Simulation summary

formula, symmetry, functional, remark, formation energy referenced to the Immm phases of RhCo4 and RhNi4 [meV/atom]
Ni2Co2Rh, Immm, PBE, doubtful: it includes the strain energy of another functional's geometry, -6.308
NiCo3Rh, Imm2, PBE, doubtful: it includes the strain energy of another functional's geometry, -6.618
Ni3CoRh, Imm2, r2SCAN+rVV10, doubtful: it includes the strain energy of another functional's geometry, -8.250